Computed values

stannite Cu2HgSnSe4, palladium-for-tin substitution, sublattice concentration 1/5 by PBEsol -> substitution energy 1.2 eV
Y2ZnIn, slab model of the (110) surface, thickness ≈ 8 Å, Ga substituted for the outermost In by PBEsol -> density of electronic states g(E) within roughly 0.2 eV on either side of the Fermi level 0.843 states/eV per atom
MoGaO4 (space group I41md, No. 109) by MACE-MPA-0 (machine-learned potential) -> elastic modulus C44 77.68 GPa, Voigt-Reuss-Hill Poisson ratio ν_VRH 0.312, isotropic aggregate V_P 7.109 km s⁻¹, isotropic aggregate V_S 3.714 km s⁻¹, θ_D^el 553.9 K
Mo2SSeTe2 (space group C2/m), sheet, 1 layer by LDA (remark: doubtful) -> conduction band minimum below the vacuum level 4.5 eV
NbTeSeI2 (space group C2/m, No. 12) by MACE-MPA-0+D3(BJ) (machine-learned potential) -> frequency of the lowest Γ-point optical mode (negative values denote imaginary frequencies) 47.54 1/cm
Nb2Ru3In (space group P4/mmm) by vdW-DF-cx (remark: doubtful: it includes the strain energy of another functional's geometry) -> formation energy -0.2 eV/atom
ScCo4Al3 (space group P4/mmm, No. 123) by r2SCAN -> density of electronic states g(E) within roughly 0.4 eV on either side of the Fermi level 0.404 states/eV per atom
HfZr2Se2Te4 (space group P1, No. 1) by r²SCAN+D3(BJ) -> cell parameter a 3.915 Å, b-axis lattice constant 6.615 Å, c-axis lattice parameter 10.35 Å
Sc5SbTe5 (space group P-1, No. 2), neutral tellurium vacancy (site 3 of 3), supercell size: 33 atoms by HSE06 -> density of electronic states g(E) within roughly 0.4 eV on either side of the Fermi level 0.376 states/eV per atom
CoAg3Cu2(100) surface (space group C2/m, No. 12), 12.3 Å slab by r2SCAN -> net magnetic moment μ 0.3 μB/atom
V3CrSe8 (space group R-3m, No. 166), 2D sheet, number of layers: 1 by SCAN+rVV10 -> net magnetic moment μ 0.5 μB/atom
NbV4Pt5 (space group P4/mmm, No. 123) by MACE-MPA-0 (machine-learned potential) -> frequency of the lowest Γ-point optical mode (negative values denote imaginary frequencies) 48.06 1/cm
double perovskite Sr2CoOsO6 (space group I4/m, No. 87) by r2SCAN -> cell parameter a 5.496 Å, c-axis lattice parameter 8.021 Å, crystallographic density D_x 7.133 g/cm3, mean nearest-neighbor separation 2.074 Å, minimum interatomic distance 1.929 Å; vs experiment: a = 5.548, c = 7.956 Å (double perovskite)
BaIn4Sb2(010) surface (space group C2/m, No. 12), 10.2 Å slab by r2SCAN (remark: doubtful: it includes the strain energy of another functional's geometry) -> surface energy 0.3 J/m^2
W2Mo3S4Se6 (space group Cm), sheet, 2 layers by HSE12s (remark: doubtful) -> valence band maximum below the vacuum level 5.6 eV
CaBi2O4 (space group Fdd2, No. 43) by MACE-MPA-0 (machine-learned potential) -> volume per atom 17 Å3/atom